- Al2ScLa [Fm-3m], fixed LaScZn2 cell: DFT-r2SCAN electronic DOS in a window of about ±0.2 eV centered on the Fermi energy 0.374 states/eV per atom, Fermi velocity averaged over the Fermi surface 4.808 10⁵ m/s, Drude plasma energy ħω_p averaged over directions 3.591 eV, ⟨ρλ⟩ (orientational average) 23.04 10⁻¹⁶ Ω m²
- Mn2Zr [I4/mmm], fixed VMn2 cell: DFT-HSE06 electronic DOS in a window of about ±0.2 eV centered on the Fermi energy 0.359 states/eV per atom, Fermi velocity averaged over the Fermi surface 5.236 10⁵ m/s